Calculated properties

PBEsol predicts that tetragonal NbAl3 (I4/mmm, No. 139) (D022, uniaxial [001] tension under a fixed hydrostatic pressure of 4 GPa, all other stress components relaxed, stress and strain taken as increments from the hydrostatic state) (remark: not checked against measurements; in r2SCAN an instability sets in before the peak) has an ideal tensile strength (first peak of the true stress) of 35.9 GPa and an engineering tensile strain at the peak stress of 27.5 %.
r2SCAN gives oxygen-doped 4H-SiC (P6_3mc) containing 3.0×10²¹ cm⁻³ of substitutional O_C (6.25% of that sublattice) (periodic array of neutral dopants, site beside 4 Si (hexagonal), at the undoped r2SCAN lattice, site symmetry m) (remark: not checked against measurements; the structure may be peculiar to so small a cell; another form is close in energy, and other methods may prefer it) a mean nearest-neighbor distance of O of 2.160 Å, a shortest nearest-neighbor distance of O of 1.711 Å, a longest nearest-neighbor distance of O of 2.577 Å, a displacement of O from the lattice site of 0.30 Å, a mean nearest-neighbor distance of the replaced atom in the undoped host of 1.886 Å and a mean linear lattice strain if the cell were freed of 0.384 %.
r2SCAN-D4//ωB97X-D3(BJ) gives the gas-phase protolysis Hf(NH2)Cl3 + NH3 → Hf(NH2)2Cl2 + HCl (remark: the same calculation in ωB97M-V missed its lab check on activation energies; the saddle lies below the separated products) an activation enthalpy at 298 K (from separated reactants, singlet path) of 78.2 kJ/mol.
DD-PBE0 on r2SCAN geometries predicts that an extra Ni atom in amorphous SiOₓ with x = 1.75 (charge -1, Fermi level at the gap centre, ⟨lowest-energy site⟩ averaged over the simulation cells) (remark: not checked against measurements; the glass is a bond-switching model) has a solution energy (against a free Ni atom) of 1.24 eV.
r2SCAN ΔSCF on r2SCAN+rVV10 geometries gives a surface O atom (bonded to Al, and to W of the adsorbate; 0.7 Å above the adsorbate-free surface's top heavy atom) beside the adsorbed product of the step O-H* + WCl5 → O-WCl4* + HCl on hydroxyl-terminated α-Al2O3(0001) at a bridging OH coverage of 15.3 nm⁻² (θ = 0.73 nm⁻²) (remark: its lab check passed, but had no case like this; the product may have lower forms) a core-level O 1s binding energy (from the vacuum level of the adsorbate-free surface, calibrated to one measured line) of 536.28 eV, a core-level O 1s binding-energy shift (relative to the substrate's own line) of 2.04 eV, an initial-state part of the O 1s shift (relative to the substrate's own line) of 2.90 eV and a final-state (screening) part of the O 1s shift (relative to the substrate's own line) of -0.86 eV.
TASK on r2SCAN geometries gives cadmium-doped InSb (F-43m) with a dopant concentration of 4.5×10²⁰ atoms/cm³ (3.12% of the indium replaced) (non-SOC calculation, ordered array of charge-neutral dopants, undoped r2SCAN+rVV10 cell parameters) (remark: not checked against measurements) a Fermi level below the valence band edge of 0.205 eV and a Fermi level below the conduction band edge of 0.615 eV.
r2SCAN predicts that antipolar orthorhombic (Pbca) Hf0.5Zr0.5O2 doped with 3.12 cat.% Ba, charge-compensated by oxygen vacancies on 1.56% of the O sites (in-plane lattice fixed to the polar phase's (111) plane at +1% biaxial strain, most stable orientation of this phase, one Zr16Hf15BaO63 special quasirandom structure) (remark: not checked against measurements) has a shortest edge of the pseudocubic cell of 5.069 Å, a middle edge of the pseudocubic cell of 5.133 Å and a longest edge of the pseudocubic cell of 5.301 Å.
HSE06 ΔSCF predicts that a Ga atom (bonded to 3 N at 1.90 Å; 2.1 Å from the defect's centre; 0.9 Å into the GaN from the interface at the Ga face (0001) of GaN) at an N vacancy with added H (charge +2; 1.4 Å into the GaN from the interface at the Ga face (0001) of GaN) in a stack of coherently strained Al0.25Ga0.75N on GaN(0001) (remark: atoms' shifts narrowly missed their lab check; one small model of the interface; the alloy is an ordered stand-in; the passivant doesn't stay bonded at the defect) has a core-level Ga 2p binding-energy shift (relative to the same atom without the defect) of 1.41 eV.
rev-vdW-DF2 gives the band of the wag of NH2 bonded to Ga (4 modes per cell) at the reacting site before the step N-H* + HfCl4 → N-HfCl3* + HCl on (10-10) surface of GaN with one NH2 group bonded to each outermost gallium and one hydrogen atom to each outermost nitrogen (simulation cell of 1.0 nm²) (remark: not checked against measurements) an infrared intensity (per cell, field normal to the surface) of 18 km/mol.
r2SCAN gives an O atom (bonded to 4 Zn; 3.30 Å from the defect) at an O vacancy holding one H (charge -1; as H on metal; the missing O was bonded to 1 Ga and 3 Zn; nearest metals Ga at 1.8 Å, Zn at 1.9 Å, Zn at 2.5 Å, Zn at 2.9 Å and Zn at 3.3 Å) in non-crystalline In–Ga–Zn oxide with [In]:[Ga]:[Zn] = 2:1:3 (remark: such values missed their lab check; a learned potential made the glass; it may ionize in a larger cell; metals trap two of the electrons, and in HSE06 such forms are almost never as stable as charge +1) a quadrupole coupling C_Q of ¹⁷O of 2.75 MHz and a field-gradient asymmetry η of 0.31.
r2SCAN-D4//ωB97X-D3(BJ) gives the gas-phase protolysis MoH2Cp2 + CH3CH(CH3)OH → MoH(CH3CH(CH3)O)Cp2 + H2 (remark: the same calculation in ωB97M-V missed its lab check on activation energies) an activation enthalpy at 298 K (from separated reactants, singlet path) of 200.1 kJ/mol.
ωB97X-D3(BJ) predicts that gaseous SiCl3(hfac)⁻ (doublet, anion of: trichloro(hexafluoroacetylacetonato)silane) has a shortest Si-Cl distance (center to ligand) of 2.097 Å, a longest Si-Cl distance (center to ligand) of 2.176 Å, a shortest Si-O distance (center to ligand) of 1.696 Å, a longest Si-O distance (center to ligand) of 1.778 Å, a smallest Cl-Si-Cl angle of 90 degrees and a largest Cl-Si-Cl angle of 121 degrees.
DD-PBE0 on HSE06 geometries predicts that a substitutional copper impurity at the hafnium site (CuHf) in hafnon (HfSiO4) (charge +1, spin 2, about C1 symmetry, nucleus: Si with 4 O at 1.60 to 1.71 Å, 4.11 Å from the atom with the most spin) (remark: a lower, rearranged state exists) has a net spin on the atom (in its Voronoi cell) of -0.008 electrons.
HSE06 predicts that Al on Ga's site next to a vacancy of O in beta-Ga2O3 (C2/m) (on the Ga site with 6 O neighbours at a mean 2.00 Å and the O site with 4 Ga neighbours at a mean 2.01 Å, net spin 0 μB at charge +2 and 1 μB at charge +1, in a metastable form at charge +1) (remark: one charge is never the lowest (negative U); it has rearranged away from the named sites; the pair isn't bound at some charges; such values missed their lab check) has a relaxation energy (charge +2, from the geometry of charge +1) of 1.05 eV, a Huang Rhys factor (charge +2, from the geometry of charge +1) of 31, an effective phonon energy (charge +2, along the +2/+1 configuration coordinate) of 28 meV and an effective phonon energy (charge +1, along the +2/+1 configuration coordinate) of 22 meV.
rev-vdW-DF2 predicts that PF2* dissociation to PF* + F* on the CoSi2(110) surface exposing both Co and Si (remark: not checked against measurements) has a reaction energy (each species adsorbed separately) of -0.56 eV.
HSE06 predicts that Al on Y's site in cubic Y2O3 (Ia-3) (charge +1, spin 1/2, on the Y site with 6 O at a mean 2.28 Å, about C1 symmetry, nucleus: O with 3 Y at 2.23 to 2.34 Å, with the most spin) has a principal ¹⁷O hyperfine value (smallest in size) of 77.2 MHz, a principal ¹⁷O hyperfine value (middle in size) of 78.6 MHz, a principal ¹⁷O hyperfine value (largest in size) of -282 MHz and a core-polarization part of the isotropic ¹⁷O hyperfine coupling of 102 MHz.